Computed values

Crystal	Symmetry	System	expt.	Theory	Remark	Result
TiSe	Pnma	(001) surface, 12.3 Å film	-	r²SCAN	-	calculated bandgap energy 0.0 eV
B2 YRh	Pm-3m	(110) surface, 9.6 Å film	-	PBEsol	-	average DOS within approximately ±0.2 eV of the Fermi level 0.613 states/eV per atom
TaMoSe2Te2	P3m1	-	-	rev-vdW-DF2	-	average DOS within approximately ±0.4 eV of the Fermi level 0.451 states/eV per atom
Ca2SnPCl3	P4/mmm	Si substituting for P, 1 in 4	-	PBEsol	-	a-axis lattice constant 5.771 angstrom; c-axis lattice parameter 5.527 angstrom; average distance from the impurity site to the 6 nearest atoms 2.837 angstrom; volume change per atom 0.742 %
VTaO₄ (100)	I4̄m2	7.7 Å film	-	r2SCAN+rVV10	-	net magnetic moment μ 0.3 μB/atom
HfO2	Pca21	(100) surface, 7.9 Å film	-	PBE	-	⟨dNN⟩ 2.009 angstrom; geometric slab thickness excluding atomic radii 7.402 angstrom; closest atom–atom distance 1.975 angstrom
Si3Ge3N8	C2	-	-	PET-OMat-S+D3(BJ) (machine-learned potential)	-	formation energy per atom -0.7 eV per atom
MgZn₄O₅	R3m	nitrogen dopant on an oxygen site (site 4 of 5), 20% N	-	PBEsol	-	cell spin magnetic moment 0.951 μ_B; max. atomic spin moment ms 0.596 μ_B
Ag3Pd	Pm-3m	-	-	PBE	doubtful: it includes the strain energy of another functional's geometry	enthalpy of mixing ΔH_mix with respect to pure Fm3̄m silver and Fm3̄m palladium -55.22 meV/atom
Ru8CuAl7	I4/mmm	-	-	optB86b-vdW	-	average DOS within approximately ±0.4 eV of the Fermi level 0.823 states/eV per atom
ZrSnS₄	P2/m	2D form, 1 layer	-	LDA	-	ionization potential (IP) 6.7 eV
SnMoS₄	P6̄m2	tantalum dopant on a molybdenum site, 1 in 4	-	PBE+D3(BJ)	-	a-axis lattice constant 3.388 angstrom; c-axis lattice parameter 11.82 angstrom; average distance from the impurity site to the 6 nearest atoms 2.482 angstrom; volume change per atom 0.655 %
Pb₂SeS	-	2D form	-	optB88-vdW	-	ionization potential (IP) 4.6 eV
YScAlN3	P3m1	-	-	PBEsol	-	shear modulus (VRH average) 122.8 GPa; Hill Young's modulus EH 306.5 GPa; elastic stiffness coefficient c11 371.9 GPa; elastic stiffness coefficient c12 131.2 GPa; elastic stiffness coefficient c13 98.01 GPa
hexagonal GaTe	-	2D form, 1 layer	GaTe (C2/m): ionisation energy 4.95 eV	r2SCAN+D3(BJ)	-	ionization potential (IP) 5.6 eV
hcp Hf	P63/mmc	(10-10) surface, 13.7 Å film	-	PBE	doubtful: it includes the strain energy of another functional's geometry	surface formation energy 1.9 J/m^2
NaCu₄S₃O	P3m1	-	-	MACE-MPA-0 (machine-learned potential)	-	ω_max(Γ) of the simulation cell 599.9 cm⁻¹
MnP-type NiSi	Pnma	(100) surface, 7.7 Å film	-	PBEsol	-	⟨dNN⟩ 2.261 angstrom; geometric slab thickness excluding atomic radii 6.668 angstrom; closest atom–atom distance 2.224 angstrom
tetrataenite (FeNi)	-	(110) surface, 8.7 Å film	-	LDA	-	average DOS within approximately ±0.2 eV of the Fermi level 1.010 states/eV per atom; near-EF spin polarization -46.65 %; max. atomic spin moment ms 2.839 μ_B
InGaNSb	P3m1	-	-	PET-OMat-S (machine-learned potential)	-	formation energy per atom 0.1 eV per atom
rhombohedral BaTiO₃	R3m	-	BaTiO3 (tetragonal, P4mm): band gap 3.2 eV (approximate)	PBEsol0	-	calculated bandgap energy 4.8 eV
Nb₂WMo₂ (101̄1)	R3̄m	11.3 Å film	-	PBEsol	-	average DOS within approximately ±0.2 eV of the Fermi level 0.778 states/eV per atom
CsNC	Amm2	-	CsNC (Pm-3m): formation enthalpy -27 kcal/mol, or -0.39 eV/atom (298 K)	LDA	doubtful: it includes the strain energy of another functional's geometry	formation energy per atom -0.3 eV per atom
SiO₂	P1	neutral fluorine in an interstitial position, 24-atom cell, O-rich	-	PBE	doubtful: it includes the strain energy of another functional's geometry	energy of formation -0.2 eV
LaY₃O₆ (010)	Cm	5.5 Å film	-	PBEsol	-	EA 1.5 eV
SbPbAsO₆ (112̄0)	P312	5.2 Å film	-	HSE06@PBE	-	calculated bandgap energy 4.7 eV
TaSn₂S₅Se	P3m1	iodine dopant on a sulfur site (site 4 of 5), 1 in 20	-	PBE	doubtful: it includes the strain energy of another functional's geometry	substitution energy E_sub 0.1 eV
Sr2Cu6P5	Fmmm	As substituting for P (site 3 of 3), 1 in 10	-	r²SCAN	-	a-axis lattice constant 5.805 angstrom; length of lattice vector b 5.809 angstrom; c-axis lattice parameter 24.68 angstrom; average distance from the impurity site to the 5 nearest atoms 2.508 angstrom; volume change per atom 1.306 %
CdAlGaSe₄	I4̄	-	-	PBEsol	-	bulk modulus 37 GPa
β-HgS (110)	-	8.3 Å film	-	PET-MAD-S 1.6 (machine-learned potential)	-	surface formation energy 0.2 J/m^2
WMo₂Si₆ (001)	Immm	9.6 Å film	-	PBE	-	E_vac − EF 4.9 eV
LiBeAs	P4/nmm	neutral beryllium vacancy, 48-atom cell	-	LDA	-	calculated largest gap near EF 1.030 eV; calculated electronic gap between occupied and empty levels 0.000 eV